Simulation summary

Crystal	Space group	System	Method	Remark	Result
InBi	P4/nmm	(100) surface, 9.9 Å film	PBEsol	-	density of states within about 0.2 eV of the Fermi level 0.415 states/eV per atom
tetragonal Al4CuRu	P4/mmm	-	PBEsol	-	density of states within about 0.2 eV of the Fermi level 0.464 states/eV per atom
monoclinic Se4SnZr	P2/m	2D sheet, 1 monolayer	LDA	-	density of states within about 0.2 eV of the Fermi level 0.215 states/eV per atom
B20 NiSi	P213	(001) surface, 6.8 Å film	PBEsol	-	density of states within about 0.2 eV of the Fermi level 0.383 states/eV per atom
(110) rock-salt NTi surface	-	9.0 Å thick	PBE	-	density of states within about 0.2 eV of the Fermi level 0.403 states/eV per atom
monoclinic S4TaW	Pm	-	rev-vdW-DF2	-	density of states within about 0.2 eV of the Fermi level 0.430 states/eV per atom
monoclinic Al2CoNi	P2_1	-	PBE	-	density of states within about 0.2 eV of the Fermi level 0.800 states/eV per atom
(11-20) trigonal MoN2Nb surface	P3m1	5.8 Å thick	PBE	-	density of states within about 0.2 eV of the Fermi level 0.708 states/eV per atom
(10-10) trigonal HfN3Ti2 surface	P-3m1	10.7 Å thick	PBEsol	-	density of states within about 0.2 eV of the Fermi level 0.466 states/eV per atom
monoclinic NbSi4W	C2/m	-	r2SCAN	-	density of states within about 0.2 eV of the Fermi level 0.244 states/eV per atom
MnSe	-	(001)-oriented film, thickness ≈ 10 Å	PBE	-	density of states within about 0.2 eV of the Fermi level 0.751 states/eV per atom; spin polarisation near the Fermi level -23.41 %; largest spin moment on one atom 3.811 μB
CsK3	P4/mmm	(110) surface, 7.6 Å film	PBEsol	doubtful	density of states within about 0.2 eV of the Fermi level 1.011 states/eV per atom
(110) B2 RuTi surface	-	8.7 Å thick	PBE	-	density of states within about 0.2 eV of the Fermi level 0.741 states/eV per atom
(100) orthorhombic N2VW surface	Imm2	9.8 Å thick	PBEsol	-	density of states within about 0.2 eV of the Fermi level 0.468 states/eV per atom
(010) monoclinic CGe3Si4 surface	Cm	9.2 Å thick	PBEsol	-	density of states within about 0.2 eV of the Fermi level 0.269 states/eV per atom
tetragonal CdCoGeNi	P4mm	-	PBEsol	-	density of states within about 0.2 eV of the Fermi level 0.572 states/eV per atom; mean Fermi velocity 3.699 10⁵ m/s; shear modulus (Hill average) 57.80 GPa; Young's modulus (Hill average) 154.0 GPa; elastic constant C11 224.1 GPa; elastic constant C12 127.8 GPa
(001) monoclinic Al2Cu surface	C2/m	13.5 Å thick	r2SCAN+rVV10	-	density of states within about 0.2 eV of the Fermi level 0.298 states/eV per atom
(11-20) rhombohedral C2NbTi surface	R-3m	7.7 Å thick	r2SCAN	-	density of states within about 0.2 eV of the Fermi level 0.318 states/eV per atom
(001) orthorhombic Si6TaW2 surface	Fmmm	20.7 Å thick	PBE	-	density of states within about 0.2 eV of the Fermi level 0.379 states/eV per atom
(100) monoclinic MgPb surface	C2/m	11.0 Å thick	vdW-DF2	doubtful	density of states within about 0.2 eV of the Fermi level 0.477 states/eV per atom
(110) ThSi2-type BaGe2 surface	-	10.0 Å thick	BLYP	-	density of states within about 0.2 eV of the Fermi level 0.402 states/eV per atom
TaNbW3	I4mm	(110) surface, 9.1 Å film	PBE	-	density of states within about 0.2 eV of the Fermi level 0.778 states/eV per atom
C54 TiSi2	Fddd	(100) surface, 6.0 Å film	PBEsol	-	density of states within about 0.2 eV of the Fermi level 0.693 states/eV per atom
(001) simple cubic Ge surface	-	10.8 Å thick	PBE	-	density of states within about 0.2 eV of the Fermi level 0.495 states/eV per atom
NaSbZn	-	(100)-oriented film, thickness of about 11 Å, with substitution of the outermost Na by In	PBEsol	-	density of states within about 0.2 eV of the Fermi level 0.223 states/eV per atom
Pd3In	Pm-3m	(111) surface, 9.1 Å film	WC	-	density of states within about 0.2 eV of the Fermi level 0.779 states/eV per atom
(110) B2 RuSi surface	-	6.2 Å thick	PBEsol	-	density of states within about 0.2 eV of the Fermi level 0.525 states/eV per atom
(110) tetragonal Al2MnNi surface	P4/mmm	9.9 Å thick	PBE	-	density of states within about 0.2 eV of the Fermi level 0.564 states/eV per atom; spin polarisation near the Fermi level -22.62 %; largest spin moment on one atom 2.914 μB
BaCuSbF	P4/nmm	(100) surface, 9.0 Å film	r2SCAN	-	density of states within about 0.2 eV of the Fermi level 0.492 states/eV per atom
Ru2PtNi	C2/m	-	PBEsol	-	density of states within about 0.2 eV of the Fermi level 1.524 states/eV per atom; mean Fermi velocity 2.893 10⁵ m/s
(110) B2 RuSc surface	-	4.5 Å thick	PW91	-	density of states within about 0.2 eV of the Fermi level 1.769 states/eV per atom
orthorhombic Hf2N3Nb	Immm	-	PBE	-	density of states within about 0.2 eV of the Fermi level 0.307 states/eV per atom